HISS run on interstitial H in amorphous In-Ti oxide (In:Ti = 5:1), mean over sites (remark: a learned potential made the glass; leaves out levels buried in the valence band, so may be too shallow) finished: filled H KS level vs. CBM, -1 charge state = -3.06 eV